Simulation summary

mBEEF gives PdTa (P4/mmm, no. 123) a density of states within about 0.2 eV of the Fermi level of 0.736 states/eV per atom and a mean Fermi velocity of 5.420 10⁵ m/s.
PBEsol gives Al5Ga(10-10) (P-3m1, no. 164) (9.9 Å film) a density of states within about 0.2 eV of the Fermi level of 0.444 states/eV per atom.
PBEsol predicts that Pt2ScY(110) (Fm-3m, no. 225) (4.8 Å film) (remark: doubtful) has a density of states within about 0.2 eV of the Fermi level of 0.773 states/eV per atom.
HSE06 predicts that a (001) film of AlNi2Pt6 (about 8 Å thick (on the ordered crystal's own axes), with Rh for the outermost Pt) has a density of states within about 0.2 eV of the Fermi level of 0.744 states/eV per atom.
vdW-DF2 gives LaPdSi(110) (I4_1md, no. 109) (12.0 Å film) a density of states within about 0.2 eV of the Fermi level of 0.553 states/eV per atom.
WC gives the (11-20) surface of Ru3CuAl2 (P-3m1) (6.3 Å film) a density of states within about 0.2 eV of the Fermi level of 1.255 states/eV per atom.
r2SCAN+SOC predicts that Au5InPd6(001) (Immm, no. 71) (12.5 Å film) has a density of states within about 0.2 eV of the Fermi level of 0.392 states/eV per atom.
LDA gives AsMgPt(110) (F-43m, no. 216) (12.8 Å film) a density of states within about 0.2 eV of the Fermi level of 0.429 states/eV per atom.